Calculated properties

| Compound | System | Functional | Remark | Result |
|---|---|---|---|---|
| α-cristobalite SiO2(101) with 4.9 single silanols per nm² | band of the antisymmetric N-C stretch of CH3 bonded to N (mixed with the rock of CH3 bonded to N; the 2nd highest in wavenumber of 3 such; one mode per cell) at the reacting site after the step Hf-O-H* + SiH(NMe2)3 → Hf-O-SiH(NMe2)2* + HNMe2 (earlier: HfCl4 binds at O-H and loses Cl as HCl, then H2O replaces the grafted group's Cl with OH, releasing HCl (three times)), 1.6 nm² cell | GGA-PBEsol | not checked against measurements; the product may have lower forms; rough, from few k-points | IR band intensity per simulation cell (sum over both field directions parallel to the surface) 27 km/mol |
| bare Mo(110) | band of the twist of CH2 bonded to C and three Mo (mixed with the antisymmetric deformation of CH3 bonded to C; rock of CH3 bonded to C; one mode per cell) at the reacting site before the step Et* → CH2=CH2* + H* (earlier: Et is adsorbed alone), 1.1 nm² cell | rev-vdW-DF2 | not checked against measurements | IR band intensity per simulation cell (electric field along the surface normal) 0.0 km/mol |
| Ge(100)-(2×1) with 0.5 ML SH and 0.5 ML H (one of each on every dimer, SH all on one side of the row) | band of the bend of GeH bonded to three Ge (8 modes per cell), 1.3 nm² per periodic cell | GGA-PBEsol | not checked against measurements | IR band intensity per simulation cell (electric field along the surface normal) 0.8 km/mol |
| β-Si3N4(0001) with 6.0 F and 6.0 NH per nm² | band of the N-H stretch of weakly hydrogen-bonded NH bonded to two Si (9 modes per cell), 1.5 nm² per periodic cell | r2SCAN+rVV10 | not checked against measurements | IR band intensity per simulation cell (electric field along the surface normal) 150 km/mol |
| amorphous InGaZnO$_4$ surface with 6.9 OH groups per nm² | band of the rock of CH3 bonded to Ga (2 modes per cell) at the reacting site after the step O-GaMe2* + H2O → O-GaMe(OH)* + CH4 (earlier: GaMe3 binds at O-H and loses Me as CH4), 1.2 nm² per periodic cell | GGA-PBEsol | not checked against measurements; one small patch, and a learned potential made the glass; the product may have lower forms; rough, from few k-points | IR band intensity per simulation cell (sum over both field directions parallel to the surface) 63 km/mol |
| hydroxyl-covered (0001) face of alpha-Al$_2$O$_3$ with 15.3 bridged OH groups/nm² | band of the O-H stretch of OH bonded to two Al (one mode per cell) at the reacting site after the step O-H* + RuCp2 → O-Ru(C5H5)* + CpH, 1.4 nm² per periodic cell | rev-vdW-DF2 | not checked against measurements; the product may have lower forms | IR band intensity per simulation cell (electric field along the surface normal) 5.7 km/mol |
| pristine AlN(10-10) | band of the antisymmetric N-C stretch of CH3 bonded to N (the highest in wavenumber of 3 such; one mode per cell) at the reacting site after the step Hf(NMe2)4 → Hf(NMe2)3* + NMe2*, 0.9 nm² per periodic cell | HSE06-D3(BJ) | not checked against measurements; this method's intensities are noisy here, and weak ones by twofold or more; the product may have lower forms | IR band intensity per simulation cell (electric field along the surface normal) 7.5 km/mol |
| O/W(110) (2×1), 0.5 ML in threefold hollow sites | band of the C-H stretch of CH3 bonded to N (the lower in wavenumber of 2 such; one mode per cell) at the reacting site after the step SiMe3(NMe2) → SiMe3* + NMe2*, 1.1 nm² per periodic cell | r2SCAN+rVV10 | not checked against measurements; the product may have lower forms | IR band intensity per simulation cell (electric field along the surface normal) 5.0 km/mol |
| Ru(0001) + 1/4 ML O (hcp hollows, 2×2) | band of the antisymmetric W-F stretch of F bonded to Ru and W (one mode per cell) at the reacting site after the step WF6 → WF5* + F*, 1.0 nm² per periodic cell | r2SCAN+rVV10 | not checked against measurements; the product may have lower forms | IR band intensity per simulation cell (electric field along the surface normal) 1.4 km/mol |
| clean (0001) facet of hexagonal La$_2$O$_3$ | band of the rock of CH3 bonded to N (mixed with the N-C stretch of CH3 bonded to N; the highest in wavenumber of 4 such; one mode per cell) at the reacting site after the step SiMe3(NMe2) → SiMe3* + NMe2*, 1.2 nm² per periodic cell | GGA-PBEsol | not checked against measurements; the product may have lower forms; rough, from few k-points | IR band intensity per simulation cell (sum over both field directions parallel to the surface) 17 km/mol |
| uncovered (111) face of rhodium | band of the antisymmetric Rh-O stretch of O bonded to C and three Rh (mixed with the skeletal bend at Rh bonded to O and 9 Rh; the higher in wavenumber of 2 such; one mode per cell) at the reacting site before the step OMe* + H* → MeOH (earlier: MeOH dissociates at a bond to H), 1.0 nm² per periodic cell | GGA-PBEsol | not checked against measurements | IR band intensity per simulation cell (electric field along the surface normal) 0.1 km/mol |
| (001) face of silicon (2×1 structure, rest of the surface covered with H) | band of the antisymmetric Si-H stretch of SiH2 bonded to Cl and Sn (one mode per cell) at the reacting site after the step SiH2Cl2(g) → SiH2Cl* + Cl* (at the two atoms of one dimer (bare Si and bare Sn)), 2.4 nm² per periodic cell | r2SCAN+rVV10 | not checked against measurements; the product may have lower forms | IR band intensity per simulation cell (electric field along the surface normal) 6.9 km/mol |
| hydroxylated monoclinic HfO2(-111), with 2.3 terminal OH and 2.3 bridging OH per nm² | band of the antisymmetric Hf-O stretch of O bonded to three Hf and Mo (one mode per cell) at the reacting site after the step O-MoO2Cl* + H2O → O-MoO2(OH)* + HCl (earlier: MoO2Cl2 binds at O-H and loses Cl as HCl), 1.3 nm² cell | rev-vdW-DF2 | not checked against measurements; the product may have lower forms; less sure, as it couples to atoms that were held | IR band intensity per simulation cell (electric field along the surface normal) 3.8 km/mol |
| otherwise H-covered 3C-SiC(001)-2×1 | band of the Si-H stretch of SiH bonded to two C and Si (one mode per cell) beside the reacting site before the step C2H2(g) → C2H2* (at the two atoms of one dimer (bare Si and bare Si)), 1.5 nm² per periodic cell | rev-vdW-DF2 | not checked against measurements | IR band intensity per simulation cell (electric field along the surface normal) 6.8 km/mol |